Calculated properties

At the MS-B86bl level, a (111) slab of TaH<sub>2</sub> (about 10 Å thick, with Cl for the outermost H) shows an electronic density of states near the Fermi level (within about 0.2 eV) of 0.381 states/eV per atom. At the r2SCAN+SOC level, Ti2PBi (P63/mmc) shows an electronic density of states near the Fermi level (within about 0.2 eV) of 0.400 states/eV per atom. According to r2SCAN+SOC, the (111) surface of L12 Pt3Sn (Pm-3m) (9.3 Å film) has an electronic density of states near the Fermi level (within about 0.2 eV) of 0.739 states/eV per atom. At the DFT (PBEsol) level, the (10-10) surface of FeCo2 (P-3m1) (10.2 Å film) shows an electronic density of states near the Fermi level (within about 0.2 eV) of 1.027 states/eV per atom, a spin polarization near E<sub>F</sub> of -70.93 % and a largest local magnetic moment (spin contribution) of 2.884 μ_B. At the HISS level, the (11-20) surface of TaW<sub>2</sub>MoP<sub>4</sub> (P-6m2, no. 187) (4.8 Å film) shows an electronic density of states near the Fermi level (within about 0.2 eV) of 0.240 states/eV per atom. At the DFT (PBEsol) level, FeCo<sub>2</sub>Ni<sub>2</sub> (R-3m, no. 166) shows an electronic density of states near the Fermi level (within about 0.2 eV) of 0.892 states/eV per atom, a spin polarization near E<sub>F</sub> of -56.03 %, a Hill shear modulus of 108.8 GPa, a VRH Young's modulus of 280.7 GPa, an elastic stiffness coefficient c<sub>11</sub> of 395.4 GPa and an elastic stiffness coefficient c<sub>12</sub> of 145.7 GPa. According to HSE12s, the (100) surface of BaMgAg (P4/nmm, no. 129) (11.7 Å film) (remark: doubtful) has an electronic density of states near the Fermi level (within about 0.2 eV) of 0.660 states/eV per atom. At the SOGGA level, the (100) surface of ScZrSi (P4/nmm, no. 129) (12.0 Å film) shows an electronic density of states near the Fermi level (within about 0.2 eV) of 1.007 states/eV per atom. At the HSE03 level, the (11-20) surface of IrCo<sub>2</sub>Ni (P-6m2, no. 187) (6.5 Å film) shows an electronic density of states near the Fermi level (within about 0.2 eV) of 0.293 states/eV per atom, a spin polarization near E<sub>F</sub> of 10.09 % and a largest local magnetic moment (spin contribution) of 2.283 μ_B. At the DFT-LDA level, TiTaIr<sub>2</sub> (P4/mmm, no. 123) shows an electronic density of states near the Fermi level (within about 0.2 eV) of 0.582 states/eV per atom and a mean Fermi speed of 4.076 10⁵ m/s. At the DFT (PBEsol) level, the (10-10) surface of YPt<sub>2</sub>Sn (P6<sub>3</sub>/mmc, no. 194) (11.7 Å film) shows an electronic density of states near the Fermi level (within about 0.2 eV) of 0.492 states/eV per atom. According to HISS, Y<sub>4</sub>N<sub>3</sub> (R-3m, no. 166) has an electronic density of states near the Fermi level (within about 0.2 eV) of 0.229 states/eV per atom. At the r2SCAN meta-GGA level, the (100) surface of MoPt<sub>5</sub> (Cmmm, no. 65) (7.8 Å film) shows an electronic density of states near the Fermi level (within about 0.2 eV) of 0.915 states/eV per atom. At the SCAN+rVV10 level, the (0001) surface of Ni<sub>3</sub>Fe (P6<sub>3</sub>/mmc, no. 194) (6.0 Å film) shows an electronic density of states near the Fermi level (within about 0.2 eV) of 0.662 states/eV per atom and a largest local magnetic moment (spin contribution) of 3.211 μ_B. According to vdW-DF3-opt1, the (10-10) surface of LaY2ScIn4 (R-3m) (7.6 Å film) has an electronic density of states near the Fermi level (within about 0.2 eV) of 0.837 states/eV per atom. According to vdW-DF-cx, the (10-10) surface of LaIr (P6<sub>3</sub>/mmc, no. 194) (3.8 Å film) has an electronic density of states near the Fermi level (within about 0.2 eV) of 0.874 states/eV per atom. According to WC, the (100) surface of Pt2NiZn (I4/mmm) (3.9 Å film) has an electronic density of states near the Fermi level (within about 0.2 eV) of 1.167 states/eV per atom, a spin polarization near E<sub>F</sub> of -38.20 % and a largest local magnetic moment (spin contribution) of 0.470 μ_B. According to HSE06 hybrid DFT, DyAgSb<sub>2</sub> (P4/nmm, no. 129) has an electronic density of states near the Fermi level (within about 0.2 eV) of 0.252 states/eV per atom, a spin polarization near E<sub>F</sub> of 3.70 % and a largest local magnetic moment (spin contribution) of 5.040 μ_B. At the vdW-DF3-opt1 level, the (10-11) surface of Ta3In2Se6 (R32) (15.1 Å film) shows an electronic density of states near the Fermi level (within about 0.2 eV) of 0.323 states/eV per atom. According to MS1, a sheet of PdZrMoSe6 (Cm) (2 layers) has an electronic density of states near the Fermi level (within about 0.2 eV) of 0.260 states/eV per atom. According to DFT-LDA, a (10-11) film of Ti4Mo3 (about 11 Å thick ({433} on the underlying cubic axes), with Nb for the outermost Ti) has an electronic density of states near the Fermi level (within about 0.2 eV) of 1.533 states/eV per atom. According to DFT (PBEsol), the (010) surface of Sc<sub>6</sub>SbSe<sub>5</sub> (C2/m, no. 12) (11.6 Å film) has an electronic density of states near the Fermi level (within about 0.2 eV) of 0.553 states/eV per atom. At the r2SCAN meta-GGA level, the (100) surface of Au<sub>4</sub>GaSnSb<sub>2</sub> (I4/mmm, no. 139) (8.4 Å film) shows an electronic density of states near the Fermi level (within about 0.2 eV) of 0.454 states/eV per atom. At the DFT-LDA level, the (110) surface of rock-salt InAs (12.0 Å film) shows an electronic density of states near the Fermi level (within about 0.2 eV) of 0.577 states/eV per atom. At the r2SCAN meta-GGA level, CaLa<sub>2</sub>Pd<sub>2</sub> (P4/mbm, no. 127) shows an electronic density of states near the Fermi level (within about 0.2 eV) of 0.829 states/eV per atom. According to HSE06 hybrid DFT, the (110) surface of Fe<sub>7</sub>Ga<sub>3</sub> (C2/m, no. 12) (10.5 Å film) has an electronic density of states near the Fermi level (within about 0.2 eV) of 0.318 states/eV per atom and a largest local magnetic moment (spin contribution) of 3.201 μ_B. According to DFT (PBEsol), the (100) surface of Fe<sub>8</sub>Co (I4/mmm, no. 139) (8.4 Å film) has an electronic density of states near the Fermi level (within about 0.2 eV) of 1.244 states/eV per atom, a spin polarization near E<sub>F</sub> of -44.10 % and a largest local magnetic moment (spin contribution) of 2.936 μ_B. At the vdW-DF3-opt2 level, a (0001) film of Mg2CuAl (about 13 Å thick (on the ordered crystal's own axes)) shows an electronic density of states near the Fermi level (within about 0.2 eV) of 0.347 states/eV per atom. According to r2SCAN meta-GGA, the (10-10) surface of Sc3RhAl3Si2 (P-62m) (11.4 Å film) has an electronic density of states near the Fermi level (within about 0.2 eV) of 0.399 states/eV per atom. At the HSE03 level, the (100) surface of LaCuRhGe2 (I-4m2) (6.3 Å film) shows an electronic density of states near the Fermi level (within about 0.2 eV) of 0.458 states/eV per atom. According to HSE06 hybrid DFT, the (10-11) surface of Pd<sub>2</sub>Ni<sub>2</sub>Zn<sub>3</sub> (R-3m, no. 166) (10.5 Å film) has an electronic density of states near the Fermi level (within about 0.2 eV) of 0.268 states/eV per atom. According to r2SCAN+D3(BJ)+SOC, a sheet of NbPtS2Se2 (Pm) (5 layers) has an electronic density of states near the Fermi level (within about 0.2 eV) of 0.517 states/eV per atom.